Calculated properties

We ran r²SCAN on La2AuGa (space group Amm2, No. 38) and found that its electric field gradient Vzz at Au is 29.9 ×10²¹ V/m², its EFG asymmetry parameter η at the Au site is 0.05, its magnitude of the Au quadrupole coupling constant is 395 MHz and its frequency of the uppermost Au NQR line is 198 MHz.
When LaAu2As2 (space group I4/mmm, No. 139) is calculated with r²SCAN, the electric field gradient Vzz at Au is 4.59 ×10²¹ V/m² and the EFG asymmetry parameter η at the Au site is 0.00.
We ran r²SCAN on Zr2PtAl3 (space group R-3m, No. 166) and found that its electric field gradient Vzz at Pt is 13.7 ×10²¹ V/m² and its EFG asymmetry parameter η at the Pt site is 0.00.
We ran r²SCAN on PrPtSi (space group I41md) and found that its electric field gradient Vzz at Pt is 40.2 ×10²¹ V/m² and its EFG asymmetry parameter η at the Pt site is 0.10.
When NiIrAs6 (space group C2/m, No. 12) is calculated with r²SCAN, the electric field gradient Vzz at Ir is -3.19 ×10²¹ V/m² and the EFG asymmetry parameter η at the Ir site is 0.71.
When MgIrSi (space group Pnma, No. 62) is calculated with r²SCAN, the electric field gradient Vzz at Ir is 8.52 ×10²¹ V/m² and the EFG asymmetry parameter η at the Ir site is 0.34.
We ran r²SCAN on K2Tl2IrO6 (space group C2/m, No. 12) and found that its electric field gradient Vzz at Ir is 12.3 ×10²¹ V/m², its EFG asymmetry parameter η at the Ir site is 0.16, its magnitude of the Ir quadrupole coupling constant is 243 MHz and its frequency of the uppermost Ir NQR line is 122 MHz.
We ran r²SCAN on AuInGeSe3 (space group Cmcm) and found that its electric field gradient Vzz at Au is -37.0 ×10²¹ V/m², its EFG asymmetry parameter η at the Au site is 0.14, its magnitude of the Au quadrupole coupling constant is 490 MHz and its frequency of the uppermost Au NQR line is 246 MHz.